{"compound": "NiSi", "space_group": "Pnma, orthorhombic", "system": "C bound to the Si vacancy, C neighboring 5 Ni, incl. Si vacancy formation, μ_C from CH4 with H2 as product, μ_Si from pure Si", "method": "PBEsol on rescaled r2SCAN geometries", "remark": "not checked against measurements", "solution energy (without zero-point energy) [eV]": 4.82, "solution energy (with zero-point energy from r2SCAN) [eV]": 4.24}
{"compound": "aqueous Al(OH)F(H2O)-OAl(OH)2(H2O) + HF + H3O⁺ reaction (Al–O cleavage, Al2O3 cluster model)", "system": "microsolvated by 3 additional H2O, c(preassociated etchant) = 1 mol/L, entering ligand first adds to the metal center", "method": "ωB97M-V/C-PCM//B3LYP-D4", "remark": "this method missed its lab check; the metal has fewer neighbors than in many solids, so may react far more easily than its film; the metal may hold too few waters; ωB97M-V's barriers on metals are below measured ones; forms with a further bridge, which can be much lower, were left out", "Gibbs energy barrier at 25 °C (largest rise from the reactants or any minimum reached first) [kJ/mol]": 37.1, "log10 of the Eyring rate per bond in s⁻¹ (25 °C, 1 mol/L of preassociated etchant)": 6.3}
{"compound": "B adatom on Ag(100)", "method": "RPBE", "remark": "not checked against measurements", "adsorption energy from the free atom (negative if bound) [eV]": -3.876}
{"compound": "amorphous InGaO_x (In/Ga = 1/5)", "system": "O atom (bonded to 2 In and 2 Ga; 2.98 Å from the defect) at an O vacancy holding two H (charge +2; as one H on metal and a hydroxyl; the missing O was bonded to 1 In and 2 Ga; nearest metals Ga at 1.8 Å, Ga at 1.9 Å, In at 2.3 Å, Ga at 3.1 Å and Ga at 3.3 Å)", "method": "LAK on r2SCAN geometries", "remark": "such values missed their lab check; a learned potential made the glass; the sign means little, as η is near 1", "quadrupole coupling C_Q of ¹⁷O [MHz]": -1.80}
{"compound": "hydroxylated α-Al2O3(0001), with 15.3 bridging OH per nm²", "system": "those unreacted O-H bonds that were held in place (16 per cell) around the step O-H* + Ru(EtCp)2 → O-Ru(EtCp)* + EtCpH, 1.4 nm² cell", "method": "finite-field PBEsol", "remark": "not checked against measurements; the product may have lower forms; each bond is taken as a local mode", "summed infrared intensity of their stretches (after the step, field normal to the surface) [km/mol]": 105}
{"compound": "third intermediate in the aqueous cleavage of the Si-N bond of Si(OSiH3)(NH2)2-NHSiH3 (a cluster model of silicon oxynitride) by two HF", "system": "3 further explicit waters, etchant at 1 mol/L, its parts already together, associative path; at this point: adduct", "method": "B3LYP-D4/C-PCM", "Si-N distance (bond to the leaving group) [Å]": 1.771, "Si-F distance (new bond) [Å]": 1.703, "angle between the new bond and the bond to the leaving group [degrees]": 93}
{"compound": "Zn3MgSe4", "space_group": "P-43m, cubic", "system": "C incorporated on the Mg sublattice, alloy with ordered site occupancies, growth conditions best suited to forming the defect, μ_C − μ_C(elemental) = 0 eV, μ_Mg − μ_Mg(elemental) = -2.91 eV", "method": "r2SCAN with HSE06 band edges", "remark": "an unsure finite-size correction; not checked against measurements", "formation energy with Fermi level at valence band top (charge -3) [eV]": 11.99}
{"compound": "TiSi", "space_group": "Pnma, orthorhombic", "system": "Br bound to the Si vacancy", "method": "r2SCAN+rVV10 on rescaled r2SCAN geometries", "remark": "not checked against measurements; the lowest interstitial has a host atom off its site, which may take a high barrier to reach; in the undisturbed crystal it would dissolve less, bind to vacancies more strongly and perhaps move faster; the small cell strains the interstitial, raising its energy", "log10 of the vacancies per host atom needed to trap half of the Br (100 °C)": -88.5, "log10 of the vacancies per host atom needed to trap half of the Br (400 °C)": -49.0, "log10 of the vacancies per host atom needed to trap half of the Br (800 °C)": -30.7}
{"compound": "polar Pca2₁ phase of HfO2 with 6.25 cat.% Ba and compensating vacancies on 3.12% of O sites", "system": "polar-phase (111) in-plane lattice, ε_∥ = -2%, this phase in its lowest-energy epitaxial orientation, single quasirandom Hf30Ba2O62 supercell", "method": "HSE06 on r2SCAN+rVV10 geometries", "remark": "not checked against measurements", "computed band gap (counting any defect levels) [eV]": 5.5}
{"compound": "bilayer of WSiGeN4 (N-Si-N-W-N-Ge-N from the bottom) on WSiGeN4 (N-Ge-N-W-N-Si-N from the bottom) in AbBcBbA AbBcBbA stacking", "system": "registry given bottom first, anions in caps", "method": "HSE06-D3(BJ) on r2SCAN+rVV10 geometries", "remark": "not checked against measurements; sensitive to the layer spacing, which this method didn't relax", "energy relative to AbBcBbA BcCaCcB stacking [meV per unit cell]": 99.18}
{"compound": "Ta adatom on Mo(100)", "method": "transition-state theory on r2SCAN+rVV10 with PBEsol's prefactor", "remark": "this method missed its lab check on barriers; the slab's magnetism may be an artefact; the prefactor is assumed, and may be tenfold off", "rate per path of exchange with a surface atom (25 °C) [s⁻¹]": 5.7e-14, "rate per path of exchange with a surface atom (100 °C) [s⁻¹]": 8.3e-09, "rate per path of exchange with a surface atom (250 °C) [s⁻¹]": 0.0064, "rate per path of exchange with a surface atom (400 °C) [s⁻¹]": 12}
{"compound": "one N2 molecule on suspended single-layer 1H-WS2 containing an S divacancy made of one vacancy per face, as close together as possible", "method": "r2SCAN+rVV10", "remark": "r2SCAN+rVV10 missed its lab check on the few such cases measured; one such state, which may not be the lowest", "energy relative to the free gas (dissociated and chemisorbed) [eV]": -2.50}
{"compound": "amorphous GaZnO_x (Ga/Zn = 1/5)", "system": "O atom (bonded to 4 Zn; 3.21 Å from the defect) at an O vacancy (charge 0; the missing O was bonded to 5 Zn; nearest metals Zn at 1.9 Å, Zn at 2.0 Å, Zn at 2.1 Å, Zn at 2.4 Å and Zn at 2.6 Å)", "method": "LAK on r2SCAN geometries", "remark": "such values missed their lab check; a learned potential made the glass", "quadrupole coupling C_Q of ¹⁷O [MHz]": 2.91}
{"compound": "V_O+H complex in a-InMgO with In:Mg = 5:1", "method": "DD-PBE0", "remark": "a learned potential made the glass; not checked against measurements; in r2SCAN it would probably ionise first at some sites", "standard deviation over sites of the lowest single-hop barrier (charge +1, H moves among the metals) [eV]": 0.54}
{"compound": "polar orthorhombic (Pca21) Hf0.5Zr0.5O2 with La on 6.25% of the cation sites, Y on 6.25% of the cation sites and compensating vacancies on 3.12% of the O sites", "system": "stress-free, one quasi-random Hf14Zr14La2Y2O62 cell", "method": "r2SCAN+rVV10", "effective coordination number of La": 7.0}
{"compound": "the reaction CH3CH2I* → CH3CHI* + H* on Co(0001)", "method": "harmonic transition-state theory on RPBE//rev-vdW-DF2", "remark": "the path may rise further; only an estimate, as no saddle converged; a reactant or product has no intact minimum; further bonds break past the saddle", "log10 of the forward rate constant in s⁻¹ (200 °C)": 11.5, "log10 of the forward rate constant in s⁻¹ (300 °C)": 11.6, "log10 of the forward rate constant in s⁻¹ (400 °C)": 11.7, "log10 of the reaction probability per collision from the gas (300 °C)": -3.6}
{"compound": "polar Pca2₁ phase of Hf0.75Zr0.25O2 with 6.25 cat.% Mg and compensating vacancies on 3.12% of O sites", "system": "0 GPa, Hf23Zr7Mg2O62 quasirandom supercell, single configuration, single domain, 1-axis on the long axis, 3-axis on the polarization vector as defined from cubic fluorite", "method": "r2SCAN", "remark": "not checked against measurements", "elastic constant C44 [GPa]": 79, "elastic constant C55 [GPa]": 78, "elastic constant C66 [GPa]": 106}
{"compound": "amorphous InGaO_x (In/Ga = 2/1)", "system": "O atom (neighbours Ga at 1.89 Å (which has 4 O), Ga at 1.93 Å (4 O), In at 2.17 Å (5 O), In at 2.56 Å (5 O); 1.69 Å from the defect) at an O vacancy (charge +2; the missing O was bonded to 3 In and 1 Ga; nearest metals In at 2.1 Å, Ga at 2.1 Å, In at 2.4 Å, In at 2.7 Å and Ga at 3.1 Å), 1 eV line broadening, absolute energy scale set by the measured peak of ZnO", "method": "r2SCAN with half a core hole", "remark": "not checked against measurements; a learned potential made the glass", "peak cross-section of the O K-edge absorption (1st of 3 peaks) [Mb]": 1.40, "peak cross-section of the O K-edge absorption (2nd of 3 peaks) [Mb]": 1.27, "peak cross-section of the O K-edge absorption (3rd of 3 peaks) [Mb]": 0.59}
{"compound": "GaP", "system": "Cd incorporated on the Ga sublattice adjacent to a P vacancy, charge +1, spin 1/2, about Cs symmetry, nucleus: P with 4 Ga at 2.36 Å, 5.79 Å from the atom with the most spin, mean of 2 alike", "method": "DD-PBE0 on HSE06 geometries", "remark": "this charge is never the stable one; the isotropic part lacks core polarization", "isotropic ³¹P hyperfine coupling a [MHz]": 14.6, "axial ³¹P hyperfine coupling b (A∥ = a + 2b) [MHz]": 1.33}
{"compound": "H2O2 + SiH2(OH)2 → H2O + SiH(OH)3 (in water)", "system": "1 M in pure H2O, no dissociation, no explicit solvent waters", "method": "r2SCAN-D4/SMD//B3LYP-D4", "remark": "checked against only a few measurements", "Gibbs energy of reaction at 25 °C [kJ/mol]": -446.3}
{"compound": "V_O defect in the interface region of Al2O3 on Ge(001)", "system": "2.5 Å into the amorphous Al2O3 from interface 1, the upper (001) face of Ge against Al2O3, total charge +1, reaction: H in the O vacancy → the vacancy + H on a nearby anion", "method": "r2SCAN + transition-state theory with a kT/h prefactor", "remark": "one path at one site in one model; more than one step, with one saddle converged; not checked against measurements", "log10 of the zero-point-corrected forward rate per second (at 125 °C)": -20.1, "log10 of the zero-point-corrected forward rate per second (at 400 °C)": -6.4, "log10 of the zero-point-corrected reverse rate per second (at 125 °C)": 9.5, "log10 of the zero-point-corrected reverse rate per second (at 400 °C)": 11.1}
{"compound": "Ru(EtCp)2 adsorbed on bare hexagonal La2O3(0001)", "system": "associative (non-dissociative) adsorption at 0.83 nm⁻²", "method": "r2SCAN+rVV10", "remark": "not checked against measurements", "adsorption energy (negative if bound) [eV]": -0.96}
{"compound": "a-In–Ga–Zn–O with cation ratio In:Ga:Zn = 2:1:2", "system": "In atom (neighbours O at 2.00, 2.06, 2.14, 2.19 and 2.33 Å; nearest metal Zn at 2.84 Å; 2.23 Å from the defect) at an O vacancy (charge +2; the missing O was bonded to 2 In and 1 Ga; nearest metals Ga at 2.0 Å, In at 2.2 Å, In at 2.5 Å, Ga at 3.3 Å and Zn at 3.6 Å)", "method": "r2SCAN ΔSCF", "remark": "not checked against measurements; a learned potential made the glass; includes a lasting rearrangement of the glass; without the cell's charged background, about 0.2 eV higher per unit of positive charge", "core-level In 3d binding-energy shift (relative to its element's mean in the defect-free film) [eV]": 0.40}
{"compound": "nickel interstitial in amorphous Ta2O5", "system": "in charge state +2, E_F = (E_VBM + E_CBM)/2, averaged over the most favourable site per cell", "method": "PBEsol on r2SCAN geometries", "remark": "not checked against measurements; a learned potential made the glass", "solution energy (against bulk Ni) [eV]": 0.53, "solution energy (against a free Ni atom) [eV]": -4.93}